Compound & Space group & Case & Functional & Remark & Result \\
\hline
ZrSiO4 & I4_1/amd & complex formed by a fluorine atom occupying an oxygen lattice site and the hydrogen interstitial, charge +1, spin 1/2, about C1 symmetry, nucleus: Si with 4 O at 1.60 to 1.73 Å, 3.11 Å from the atom with the most spin & DD-PBE0 on HSE06 geometries & this charge is never the stable one & net spin on the atom (in its Voronoi cell) 0.001 electrons \\
bixbyite Y2O3 & - & complex formed by a calcium atom occupying an yttrium lattice site and an oxygen-site vacancy, charge 0, spin 1/2, on the Y site with 6 O at a mean 2.28 Å, about C1 symmetry, nucleus: Y with 5 O at 2.22 to 2.30 Å, with the most spin & r2SCAN on HSE06 geometries & - & net spin on the atom (in its Voronoi cell) 0.227 electrons \\
wurtzite AlN & - & complex formed by a carbon atom occupying a nitrogen lattice site and a carbon atom occupying a nitrogen lattice site, charge +3, spin 1/2, about Cs symmetry, nucleus: C with 1 C at 1.34 Å and 2 Al at 2.05 to 2.24 Å, part of the defect and with the most spin & r2SCAN on HSE06 geometries & - & net spin on the atom (in its Voronoi cell) 0.331 electrons \\
monoclinic HfO2 & P21/c & F on O's site next to Sc on Hf's site, charge +1, spin 1/2, on the O site with 3 Hf at a mean 2.08 Å, about C1 symmetry, nucleus: Hf with 7 O at 2.04 to 2.23 Å, 2.17 Å from the atom with the most spin & HSE06 & - & net spin on the atom (in its Voronoi cell) -0.013 electrons; net s spin on the atom (in its PAW sphere) -0.001 electrons; net p spin on the atom (in its PAW sphere) -0.001 electrons; net d spin on the atom (in its PAW sphere) -0.013 electrons \\
zinc-blende GaP & F-43m & complex formed by a silicon atom occupying a gallium lattice site and a phosphorus-site vacancy, charge -1, spin 1/2, about C1 symmetry, nucleus: Si with 3 P at 2.32 to 2.36 Å, part of the defect, 3.49 Å from the atom with the most spin & HSE06 & a lower, rearranged state exists & net spin on the atom (in its Voronoi cell) 0.047 electrons; net s spin on the atom (in its PAW sphere) 0.011 electrons; net p spin on the atom (in its PAW sphere) 0.006 electrons; net d spin on the atom (in its PAW sphere) 0.001 electrons \\
indium gallium zinc oxide InGaZnO4 & P2/m & complex formed by a tin atom occupying a gallium lattice site and a zinc-on-gallium antisite, Ga and Zn ordered in rows, charge +1, spin 1/2, about C1 symmetry, nucleus: Sn with 5 O at 1.97 to 2.06 Å, part of the defect, 4.03 Å from the atom with the most spin & DD-PBE0 on HSE06 geometries & - & net spin on the atom (in its Voronoi cell) 0.000 electrons \\
diamond cubic Si & Fd-3m & interstitial Re, charge 0, spin 1/2, about D2 symmetry, nucleus: Si with 4 Si at 2.35 to 2.39 Å and 1 Re at 2.72 Å, 2.72 Å from the atom with the most spin, mean of 2 alike, the higher in axial coupling's size of 2 such & PBEsol on HSE06 geometries & not a gapped ground state in this method & net spin on the atom (in its Voronoi cell) 0.013 electrons \\
zinc-blende InP & F-43m & hydrogen interstitial, charge 0, spin 1/2, about C3v symmetry, nucleus: In with 3 P at 2.58 Å, with the most spin & DD-PBE0 on HSE06 geometries & this charge is never the stable one & net spin on the atom (in its Voronoi cell) 0.340 electrons \\
4H-SiC & - & complex formed by an arsenic atom occupying a silicon lattice site and a silicon-on-carbon antisite, 4H polytype, charge 0, spin 1/2, on the hexagonal site of C and the quasi-cubic site of Si, about Cs symmetry, nucleus: Si with 3 Si at 2.16 to 2.18 Å and 1 As at 2.21 Å, part of the defect, 2.21 Å from the atom with the most spin & r2SCAN on HSE06 geometries & this charge is never the stable one & net spin on the atom (in its Voronoi cell) -0.003 electrons \\
hexagonal La2O3 & - & complex formed by an yttrium atom occupying a lanthanum lattice site and an oxygen-site vacancy, charge -1, spin 1/2, on the O site with 6 La at a mean 2.73 Å, about C1 symmetry, nucleus: La with 7 O at 2.36 to 2.84 Å, with the most spin & r2SCAN on HSE06 geometries & this charge is never the stable one; the defect's images may have set the spin's place & net spin on the atom (in its Voronoi cell) 0.081 electrons \\
monoclinic ZrO2 & - & complex formed by a germanium atom occupying a zirconium lattice site and a tantalum atom occupying a zirconium lattice site, charge 0, spin 1/2, about C1 symmetry, nucleus: Zr with 7 O at 2.05 to 2.28 Å, 3.65 Å from the atom with the most spin & HSE06 & this charge is never the stable one & net spin on the atom (in its Voronoi cell) 0.011 electrons; net s spin on the atom (in its PAW sphere) 0.002 electrons; net p spin on the atom (in its PAW sphere) 0.001 electrons; net d spin on the atom (in its PAW sphere) 0.009 electrons \\
sinoite (Si2N2O) & - & complex formed by a nitrogen-on-oxygen antisite and a nitrogen-on-oxygen antisite, charge -1, spin 1/2, about Cs symmetry, nucleus: Si with 1 O at 1.62 Å and 3 N at 1.72 Å, 4.17 Å from the atom with the most spin, mean of 2 alike & r2SCAN on HSE06 geometries & this charge is never the stable one & net spin on the atom (in its Voronoi cell) 0.003 electrons \\
β-Si3N4 & - & complex formed by a hafnium atom occupying a silicon lattice site and a silicon-on-nitrogen antisite, charge -2, spin 1/2, on the N site with 3 Si at a mean 1.74 Å, about C1 symmetry, nucleus: Hf with 4 N at 2.07 to 2.93 Å, part of the defect, 2.78 Å from the atom with the most spin & HSE06 & - & net spin on the atom (in its Voronoi cell) 0.168 electrons; net s spin on the atom (in its PAW sphere) 0.002 electrons; net p spin on the atom (in its PAW sphere) 0.005 electrons; net d spin on the atom (in its PAW sphere) 0.107 electrons \\
wurtzite GaN & - & complex formed by a manganese atom occupying a gallium lattice site and a sulfur atom occupying a nitrogen lattice site, charge +1, spin 2, about Cs symmetry, nucleus: Ga with 4 N at 1.94 to 1.98 Å, 3.13 Å from the atom with the most spin, mean of 2 alike & r2SCAN on HSE06 geometries & - & net spin on the atom (in its Voronoi cell) 0.005 electrons \\
alpha-Al2O3 & - & tantalum atom occupying an aluminum lattice site, charge -1, spin 3/2, about C3 symmetry, nucleus: Ta with 6 O at 2.11 to 2.16 Å, part of the defect and with the most spin & r2SCAN on HSE06 geometries & - & net spin on the atom (in its Voronoi cell) 2.038 electrons \\
HfZrO4 & Pc & F on O's site next to W on Hf's site, polar orthorhombic phase, Hf and Zr in alternate (001) planes, charge +1, spin 1, on the O site with 2 Hf and 1 Zr at a mean 2.11 Å, about C1 symmetry, nucleus: W with 6 O at 2.02 to 2.22 Å and 1 F at 2.14 Å, part of the defect and with the most spin & DD-PBE0 on HSE06 geometries & - & net spin on the atom (in its Voronoi cell) 1.514 electrons \\
α-quartz SiO2 & P3221 & S on O's site next to interstitial O, charge +1, spin 1/2, about C1 symmetry, nucleus: S with 1 O at 1.57 Å and 1 Si at 2.17 Å, part of the defect and with the most spin & r2SCAN on HSE06 geometries & - & net spin on the atom (in its Voronoi cell) 0.660 electrons \\
zinc-blende GaAs & - & iridium atom occupying a gallium lattice site, charge +1, spin 1/2, about C3v symmetry, nucleus: Ga with 4 As at 2.45 to 2.46 Å, 7.97 Å from the atom with the most spin, mean of 3 alike & PBEsol on HSE06 geometries & sensitive to the k-mesh & net spin on the atom (in its Voronoi cell) 0.006 electrons \\
zinc-blende SiGe & - & cobalt interstitial, an ordered alloy, charge 0, spin 3/2, about Td symmetry, nucleus: Si with 4 Ge at 2.40 Å, 7.21 Å from the atom with the most spin, mean of 4 alike & DD-PBE0 on HSE06 geometries & - & net spin on the atom (in its Voronoi cell) 0.003 electrons \\
rutile SnO2 & - & rhodium atom occupying a tin lattice site, charge +1, spin 1, about D2h symmetry, nucleus: Sn with 6 O at 2.05 to 2.14 Å, 3.72 Å from the atom with the most spin, mean of 4 alike & DD-PBE0 on HSE06 geometries & - & net spin on the atom (in its Voronoi cell) 0.000 electrons \\
diamond-cubic Ge & - & substitutional platinum, at the measured lattice, charge +1, spin 1/2, about C3v symmetry, nucleus: Ge with 1 Pt at 2.41 Å and 3 Ge at 2.46 Å, 2.41 Å from the atom with the most spin & DD-PBE0 on HSE06 geometries & sensitive to the k-mesh & net spin on the atom (in its Voronoi cell) 0.173 electrons \\
zircon-type HfSiO4 & - & complex formed by an aluminum atom occupying a silicon lattice site and a titanium atom occupying a hafnium lattice site, charge +2, spin 3/2, about C1 symmetry, nucleus: Si with 4 O at 1.60 to 1.66 Å, 3.52 Å from the atom with the most spin & HSE06 & - & net spin on the atom (in its Voronoi cell) -0.009 electrons; net s spin on the atom (in its PAW sphere) -0.004 electrons; net p spin on the atom (in its PAW sphere) -0.010 electrons; net d spin on the atom (in its PAW sphere) 0.002 electrons \\
C & Fd-3m & complex formed by substitutional germanium and a carbon self-interstitial, charge -1, spin 1/2, about Cs symmetry, nucleus: C with 4 C at 1.44 to 1.60 Å, 2.26 Å from the atom with the most spin, mean of 2 alike & r2SCAN on HSE06 geometries & - & net spin on the atom (in its Voronoi cell) 0.029 electrons \\
rutile TiO2 & P4_2/mnm & complex formed by a fluorine atom occupying an oxygen lattice site and a magnesium atom occupying a titanium lattice site, charge 0, spin 1/2, about C1 symmetry, nucleus: F with 1 Mg at 2.01 Å and 2 Ti at 2.09 to 2.11 Å, part of the defect, 2.6 Å from the atom with the most spin & r2SCAN on HSE06 geometries & this charge is never the stable one & net spin on the atom (in its Voronoi cell) -0.001 electrons \\